Computed values

Calculations on Al₆P₃AsSb₂ (space group P3m1, trigonal) (lattice fixed to that of Ga₆P₃AsSb₂) with LDA yield a computed band gap of 0.22 eV.